DFT results

B2 CaCd; PBEsol; near-Fermi-level density of states (DOS, window half-width ≈ 0.2 eV) 0.640 states/eV per atom
Mo, slab cut parallel to the (001) plane, thickness ~8 Å, W replacing the outermost Mo atoms; PBE; near-Fermi-level density of states (DOS, window half-width ≈ 0.2 eV) 1.349 states/eV per atom
Hf4ZrC5 (space group C2/m), (110) surface, 9.3 Å film; PBEsol; near-Fermi-level density of states (DOS, window half-width ≈ 0.2 eV) 0.243 states/eV per atom
YP (space group No. 225), (001) surface, 16.8 Å thick layer; PBEsol; near-Fermi-level density of states (DOS, window half-width ≈ 0.2 eV) 0.102 states/eV per atom
CoNiCu (space group No. 44), (100) surface, 6.1 Å thick layer; PBEsol; near-Fermi-level density of states (DOS, window half-width ≈ 0.2 eV) 1.267 states/eV per atom; spin polarization ratio near the Fermi energy -75.90 %; maximum site-projected spin moment 1.867 μB
NbMoSi4 (space group Cmmm), (100) surface, 4.6 Å film; PBEsol; near-Fermi-level density of states (DOS, window half-width ≈ 0.2 eV) 0.666 states/eV per atom
α-MoSi2, (001) surface, 7.8 Å thick layer; PBE; near-Fermi-level density of states (DOS, window half-width ≈ 0.2 eV) 0.502 states/eV per atom
TiSi2-type TiGe2, (001) surface, 10.9 Å thick layer; PBE; near-Fermi-level density of states (DOS, window half-width ≈ 0.2 eV) 0.717 states/eV per atom
WP2 (space group Cmc21), (010) surface, 22.4 Å film; PBE; near-Fermi-level density of states (DOS, window half-width ≈ 0.2 eV) 0.294 states/eV per atom
FeCo2Pt (space group No. 12), (010) surface, 5.2 Å thick layer; LDA; near-Fermi-level density of states (DOS, window half-width ≈ 0.2 eV) 1.161 states/eV per atom; spin polarization ratio near the Fermi energy -61.44 %; maximum site-projected spin moment 2.844 μB
Ir3Ni2 (space group No. 12), (100) surface, 7.5 Å thick layer; PBEsol; near-Fermi-level density of states (DOS, window half-width ≈ 0.2 eV) 1.591 states/eV per atom
TaMoC2 (space group No. 44), (100) surface, 4.4 Å thick layer; PBEsol; near-Fermi-level density of states (DOS, window half-width ≈ 0.2 eV) 0.704 states/eV per atom
Co3Mn (space group Pm-3m), (111) surface, 7.9 Å film; PBE (remark: doubtful); near-Fermi-level density of states (DOS, window half-width ≈ 0.2 eV) 1.802 states/eV per atom
NbWSi4 (space group No. 12), (100) surface, 16.0 Å thick layer; LDA; near-Fermi-level density of states (DOS, window half-width ≈ 0.2 eV) 0.443 states/eV per atom
MgCd3 (space group No. 221); PBEsol; near-Fermi-level density of states (DOS, window half-width ≈ 0.2 eV) 0.369 states/eV per atom; average electron speed at the Fermi level 11.87 10⁵ m/s
WMoGeSi3 (space group No. 38); AM05; near-Fermi-level density of states (DOS, window half-width ≈ 0.2 eV) 0.105 states/eV per atom
1T-TiTe2 (space group P-3m1), sheet, 1 layer; rev-vdW-DF2; near-Fermi-level density of states (DOS, window half-width ≈ 0.2 eV) 0.481 states/eV per atom
Ti2NbAl3 (space group No. 164), (10-10) surface, 3.9 Å thick layer; PBE; near-Fermi-level density of states (DOS, window half-width ≈ 0.2 eV) 1.053 states/eV per atom
TaNb2C3 (space group No. 139); WC; near-Fermi-level density of states (DOS, window half-width ≈ 0.2 eV) 0.306 states/eV per atom
Hf2ZrCN2 (space group No. 44); WC; near-Fermi-level density of states (DOS, window half-width ≈ 0.2 eV) 0.266 states/eV per atom
Ba3Al3SiGe2 (space group No. 155), (10-10) surface, 4.4 Å thick layer; PBEsol (remark: doubtful); near-Fermi-level density of states (DOS, window half-width ≈ 0.2 eV) 0.294 states/eV per atom
hexagonal Ni3Sn, (0001) surface, 4.2 Å thick layer; LDA; near-Fermi-level density of states (DOS, window half-width ≈ 0.2 eV) 1.354 states/eV per atom
rutile VO2; WC; near-Fermi-level density of states (DOS, window half-width ≈ 0.2 eV) 0.829 states/eV per atom
La3Ga (space group Pm-3m), (111) surface, 14.3 Å film; PW91; near-Fermi-level density of states (DOS, window half-width ≈ 0.2 eV) 1.303 states/eV per atom
HfWO4 (space group No. 123); PBE; near-Fermi-level density of states (DOS, window half-width ≈ 0.2 eV) 0.706 states/eV per atom
Au2In3Sn (space group No. 160); PBEsol; near-Fermi-level density of states (DOS, window half-width ≈ 0.2 eV) 0.364 states/eV per atom
MoN (space group No. 194), (10-10) surface, 12.3 Å thick layer; PBE; near-Fermi-level density of states (DOS, window half-width ≈ 0.2 eV) 0.527 states/eV per atom
CoPt, slab cut parallel to the (11-20) plane, thickness ≈ 8 Å, indexed as {110} in the underlying cubic cell, Ir substituted for the outermost Co; r²SCAN; near-Fermi-level density of states (DOS, window half-width ≈ 0.2 eV) 0.929 states/eV per atom; spin polarization ratio near the Fermi energy -38.98 %; maximum site-projected spin moment 2.186 μB
TiNbGe2Si2 (space group No. 5), (100) surface, 6.4 Å thick layer; PBE; near-Fermi-level density of states (DOS, window half-width ≈ 0.2 eV) 0.556 states/eV per atom
YCl (space group No. 166), freestanding sheet, 1 monolayer; r²SCAN+D3(BJ); near-Fermi-level density of states (DOS, window half-width ≈ 0.2 eV) 1.798 states/eV per atom
W2MoSi6 (space group C2/m), (001) surface, 17.9 Å film; AM05; near-Fermi-level density of states (DOS, window half-width ≈ 0.2 eV) 0.355 states/eV per atom
Nb; PBEsol; near-Fermi-level density of states (DOS, window half-width ≈ 0.2 eV) 1.544 states/eV per atom; average electron speed at the Fermi level 5.532 10⁵ m/s